compound; symmetry; case; functional; remark; net magnetization [μB/atom]; measured
TaVCr2Co2; Amm2; -; DFT-PBE; -; 0.00; -
Heusler TiCo2Sn; -; at a pressure of 4.5 GPa; DFT-PBEsol; -; 0.50; TiCo2Sn (full Heusler, Fm-3m) at ambient pressure: saturation moment per atom = 0.49 μB
Ni2Ti2O7; C2/m; -; DFT (r2SCAN); -; 0.00; -
chromous iodide; -; freestanding sheet; revPBE; -; 1.33; -
WV3O8; C2/m; -; BLYP; -; 0.41; -
NiAs-type chromium(II) telluride; -; -; LAK; -; 2.00; saturation moment per atom = 1.2 μB
MnCoPdNi; Pmmm; -; DFT (LDA); -; 1.36; -
γ′-trinickel aluminide; -; uniaxial strain ε = +0.8% along [001]; DFT-PBE; -; 0.17; unstrained Ni3Al (L12, Pm-3m): saturation moment per atom = 0.0575 μB
Gd3WO6Br3; P63/m; -; PBE+U; -; 1.62; -
CoNi2Cu; P2/m; -; DFT-PBEsol; -; 0.66; -
TmCd; Pm-3m; fixed TmZn cell; RPBE; -; 0.72; -
InGaCuO4; R3m; uniaxial strain ε = +1% along [0001]; DFT-PBEsol; -; 0.14; -
Hf2Ni3Ge; P63/mmc; -; DFT-PBE; -; 0.00; -
ScFe3Co8Ga4; R-3m; -; DFT-PBE; -; 0.94; -
La2RuInO6; I4/m; -; DFT-PBE; -; 0.10; -
Nb3CrSe6; P6322; -; DFT-PBEsol; -; 0.30; -
Fe7CoB4; Amm2; at a pressure of 2.5 GPa; DFT-PBE; -; 1.14; -
Lu2FeCoC2; Pmmm; +1.2% (100) biaxial strain; DFT-PBEsol; -; 0.26; -
Mn2NiAg; P4/mmm; -; DFT (LDA); -; 1.95; -
La2RuAlO6; P4/mmm; at 1.5 GPa; DFT-PBE; doubtful; 0.06; -
TiW; P4/mmm; -; LDA (VWN); doubtful; 0.00; -
CoNiCu; Cm; -3% uniaxial strain along [010]; DFT (r2SCAN); -; 0.81; -
hexagonal ferrous telluride; -; uniaxial strain ε = -1% along [0001]; DFT-PBEsol; -; 0.75; -
PbFe2SnO6; Fm-3m; -; DFT (LDA); -; 0.69; -
CoPtNi; P3m1; -; optB88-vdW; -; 0.91; -
MoSn2S6; C2/m; -; rev-vdW-DF2; -; 0.08; -
cesium manganese triiodide; P63/mmc; -; DFT (LDA); -; 0.00; -
L10-ordered MnGa; -; at a pressure of 9 GPa; DFT (LDA); -; 1.18; -
FeZnAsCl; Cm; +1.2% (001) biaxial strain; PBE+D3(BJ); -; 0.00; -
FeAlBO4; Pnma; -; DFT (r2SCAN); -; 0.00; -
Co3PdFe3; R3; -; DFT-PBE; -; 1.86; -
tetragonal La2CoO4; I4/mmm; -; DFT-PBE; -; 0.23; -